DFT results

[HSE06 hybrid DFT] a Ga dangling bond (backed by two As and one O) with added OH near the interface of Al2O3 on Ga-terminated GaAs(001), 0.5 Å into the GaAs from interface 2, the lower cation-terminated (001) face of GaAs against Al2O3 (remark: one site in one model; shallow levels aren't counted; a lower structure may be missing): charge state with the lowest formation energy at every Fermi level in the GaAs gap = 0.00 e